{"compound": "Ge1 Ni1 Pd1 Si1", "space_group": "P4mm, #99", "method": "rSCAN", "average DOS within approximately ±0.2 eV of the Fermi level [states/eV per atom]": 0.272, "average Fermi velocity [10⁵ m/s]": 6.931}
{"compound": "TiW6", "space_group": "Fmmm", "system": "+1.2% biaxial strain in the (001) plane", "method": "GGA-PBEsol", "average DOS within approximately ±0.2 eV of the Fermi level [states/eV per atom]": 0.598, "E_strained − E_unstrained [meV per atom]": 6.704, "mean in-plane stress (negative in compression) [GPa]": 5.663}
{"compound": "S3 Se1 W1 Zr1", "space_group": "P3m1, #156", "system": "at the lattice parameters of WMoS₃Se", "method": "r2SCAN+D3(BJ)", "remark": "doubtful", "average DOS within approximately ±0.2 eV of the Fermi level [states/eV per atom]": 0.164}
{"compound": "B1 Nb1 Si2", "space_group": "R3m, #160", "system": "+3% biaxial strain parallel to (0001)", "method": "optB88-vdW", "average DOS within approximately ±0.2 eV of the Fermi level [states/eV per atom]": 0.526, "average Fermi velocity [10⁵ m/s]": 4.594}
{"compound": "C1 N1 Sc2", "space_group": "R3̄m, #166", "method": "r²SCAN", "average DOS within approximately ±0.2 eV of the Fermi level [states/eV per atom]": 0.459, "average Fermi velocity [10⁵ m/s]": 4.287}
{"compound": "VSnSe4", "system": "sheet, -2% uniaxial strain along a shortest lattice vector", "method": "DFT-LDA", "average DOS within approximately ±0.2 eV of the Fermi level [states/eV per atom]": 0.361}
{"compound": "Pd1 Pt1 Ru2 Si4", "space_group": "Pm, #6", "system": "at the lattice parameters of PtPdNi₂Si₄", "method": "GGA-PBE", "average DOS within approximately ±0.2 eV of the Fermi level [states/eV per atom]": 0.605}
{"compound": "Cd1 S2 Sn1", "space_group": "P4mm, #99", "method": "DFT-LDA", "remark": "doubtful", "average DOS within approximately ±0.2 eV of the Fermi level [states/eV per atom]": 0.155}
{"compound": "Ge2 Ni2 Sr1", "space_group": "I4/mmm, #139", "system": "external pressure of 6 GPa", "method": "GGA-PBEsol", "average DOS within approximately ±0.2 eV of the Fermi level [states/eV per atom]": 0.654}
{"compound": "NiCuAl4", "space_group": "P4/mmm", "method": "GGA-PBEsol", "average DOS within approximately ±0.2 eV of the Fermi level [states/eV per atom]": 0.337}
{"compound": "Au1 Ce1 Sn1", "space_group": "P6₃mc, #186", "system": "+1% uniaxial deformation along [0001]", "method": "GGA-PBEsol", "remark": "doubtful", "average DOS within approximately ±0.2 eV of the Fermi level [states/eV per atom]": 2.085}
{"compound": "Pb1 Si2", "space_group": "C2/m, #12", "system": "at the lattice parameters of SnSi₂", "method": "GGA-PBE", "remark": "doubtful", "average DOS within approximately ±0.2 eV of the Fermi level [states/eV per atom]": 0.067}
{"compound": "BaVSe3", "space_group": "P63/mmc", "system": "no spin", "method": "optB88-vdW", "average DOS within approximately ±0.2 eV of the Fermi level [states/eV per atom]": 1.070}
{"compound": "hcp Mg", "system": "external pressure of 3 GPa", "method": "PW91", "remark": "doubtful", "average DOS within approximately ±0.2 eV of the Fermi level [states/eV per atom]": 0.357}
{"compound": "Fe4Co", "space_group": "Fmmm", "system": "-1% biaxial strain in the (001) plane", "method": "GGA-PBEsol", "remark": "doubtful", "average DOS within approximately ±0.2 eV of the Fermi level [states/eV per atom]": 0.867}
{"compound": "Au3 Pd1", "space_group": "Pmmn, #59", "system": "at the lattice parameters of Au₃In", "method": "r²SCAN", "average DOS within approximately ±0.2 eV of the Fermi level [states/eV per atom]": 0.314}
{"compound": "P1 Ta1", "space_group": "P6̄m2, #187", "system": "at the lattice parameters of MoP", "method": "WC", "average DOS within approximately ±0.2 eV of the Fermi level [states/eV per atom]": 0.153, "average Fermi velocity [10⁵ m/s]": 4.699}
{"compound": "ordered Cu₂Sb₀.₅As₀.₅", "space_group": "P4mm, #99", "method": "PBE+D3(BJ)", "average DOS within approximately ±0.2 eV of the Fermi level [states/eV per atom]": 0.341}
{"compound": "Cd3 Pb1 Se2 Te2", "space_group": "R3m, #160", "method": "r²SCAN", "remark": "doubtful", "average DOS within approximately ±0.2 eV of the Fermi level [states/eV per atom]": 0.082}
{"compound": "Mo1 Se4 Ta1", "space_group": "P6̄m2, #187", "method": "rev-vdW-DF2", "average DOS within approximately ±0.2 eV of the Fermi level [states/eV per atom]": 0.441}
{"compound": "Al3 Ti1", "space_group": "I4/mmm, #139", "system": "at the lattice parameters of HfAl₃", "method": "optB88-vdW", "average DOS within approximately ±0.2 eV of the Fermi level [states/eV per atom]": 0.359}
{"compound": "In4 N1 P3", "space_group": "P4̄3m, #215", "method": "GGA-PBE", "remark": "doubtful", "average DOS within approximately ±0.2 eV of the Fermi level [states/eV per atom]": 0.030}
{"compound": "C1 Ge2 Sn1 Ti2", "space_group": "P3m1, #156", "system": "at the lattice parameters of SnSi₂CGe₂", "method": "GGA-PBE", "average DOS within approximately ±0.2 eV of the Fermi level [states/eV per atom]": 0.586}
{"compound": "C2 Mn6 Sn1 Zn1", "space_group": "P4/mmm, #123", "method": "PW91", "average DOS within approximately ±0.2 eV of the Fermi level [states/eV per atom]": 0.818, "spin polarization around the Fermi energy [%]": -37.50, "maximum atom-resolved spin moment [Bohr magnetons]": 1.667}
{"compound": "Al1 C2 Cr4 Ga1", "space_group": "P6̄m2, #187", "method": "GGA-PBEsol", "average DOS within approximately ±0.2 eV of the Fermi level [states/eV per atom]": 0.807}
{"compound": "Ag1 Ni2 Sn1", "space_group": "Fm3̄m, #225", "system": "+2.4% biaxial strain parallel to (110)", "method": "GGA-PBEsol", "average DOS within approximately ±0.2 eV of the Fermi level [states/eV per atom]": 0.568, "average Fermi velocity [10⁵ m/s]": 6.119, "E_strained − E_unstrained [meV per atom]": 11.21, "mean in-plane stress (negative in compression) [GPa]": 5.098}
{"compound": "S4 Sn1 V1", "space_group": "Cmmm, #65", "system": "external pressure of 6 GPa", "method": "GGA-PBE", "average DOS within approximately ±0.2 eV of the Fermi level [states/eV per atom]": 0.316, "spin polarization around the Fermi energy [%]": 63.29, "maximum atom-resolved spin moment [Bohr magnetons]": 1.052}
{"compound": "ordered Pd₂Ge₀.₅Si₀.₅", "space_group": "P6̄m2, #187", "method": "GGA-PBE", "average DOS within approximately ±0.2 eV of the Fermi level [states/eV per atom]": 0.507}
{"compound": "La1 Na1 O6 Ta2", "space_group": "P4/mmm, #123", "system": "biaxially strained by +2% in the (110) plane, cell otherwise fixed", "method": "GGA-PBEsol", "average DOS within approximately ±0.2 eV of the Fermi level [states/eV per atom]": 0.288, "E_strained − E_unstrained [meV per atom]": 13.66, "mean in-plane stress (negative in compression) [GPa]": 8.518}
{"compound": "Li2IrGa", "space_group": "F-43m", "method": "rSCAN", "average DOS within approximately ±0.2 eV of the Fermi level [states/eV per atom]": 0.276, "average Fermi velocity [10⁵ m/s]": 8.691}
{"compound": "C1 Ge2 Si3", "space_group": "P3m1, #156", "system": "+1.5% biaxial strain parallel to (0001)", "method": "GFN1-xTB (tight binding)", "average DOS within approximately ±0.2 eV of the Fermi level [states/eV per atom]": 0.050, "E_strained − E_unstrained [meV per atom]": 3.935, "mean in-plane stress (negative in compression) [GPa]": 2.362}
{"compound": "ZnSiN2", "space_group": "Ima2", "method": "DFT-LDA", "remark": "doubtful", "average DOS within approximately ±0.2 eV of the Fermi level [states/eV per atom]": 0.060}